- TaN in P-6m2, WC-type structure, in biaxial tension in (0001), equal strains in the plane, free along its normal: RPBE (remark: not checked against measurements; in r2SCAN an instability sets in before the peak) ideal biaxial tensile strength σid (first peak in true stress) 60.7 GPa, biaxial engineering strain at peak stress 20 %
- Cu in Fm-3m, in biaxial tension in (100), equal strains in the plane, free along its normal: DFT (PBEsol) (remark: not checked against measurements) ideal biaxial tensile strength σid (first peak in true stress) 3.73 GPa, biaxial engineering strain at peak stress 5 %
- W in Im-3m, in biaxial tension in (100), equal strains in the plane, free along its normal: DFT (PBEsol) (remark: not checked against measurements) ideal biaxial tensile strength σid (first peak in true stress) 33.9 GPa, biaxial engineering strain at peak stress 8.6 %
- RuAl in Pm-3m, in biaxial tension in (111), equal strains in the plane, free along its normal: r2SCAN meta-GGA (remark: not checked against measurements; run without spin, though a magnetic state lies lower at the highest stress; in r2SCAN an instability sets in before the peak) ideal biaxial tensile strength σid (first peak in true stress) 37.2 GPa, biaxial engineering strain at peak stress 20 %, ideal-strength-to-biaxial-modulus ratio 0.084
- HfO2 in P21/c, baddeleyite structure, axes a < b < c, β = 100°, in biaxial tension in (001), equal strains in the plane, free along its normal: DFT (PBEsol) (remark: not checked against measurements; the crystal gives way abruptly) ideal biaxial tensile strength σid (first peak in true stress) 19.7 GPa, biaxial engineering strain at peak stress 6 %
- Al in Fm-3m, in biaxial tension in (111), equal strains in the plane, free along its normal: DFT (PBEsol) (remark: not checked against measurements) ideal biaxial tensile strength σid (first peak in true stress) 6.87 GPa, biaxial engineering strain at peak stress 12 %
- C in Fd-3m, in biaxial tension in (111), equal strains in the plane, free along its normal: DFT (PBEsol) (remark: not checked against measurements) ideal biaxial tensile strength σid (first peak in true stress) 99.0 GPa, biaxial engineering strain at peak stress 20 %
- Ge in Fd-3m, in biaxial tension in (111), equal strains in the plane, free along its normal: HSE06 on r²SCAN geometries (remark: not checked against measurements) theoretical biaxial strength estimated at the peak-stress strain from r2SCAN 13.0 GPa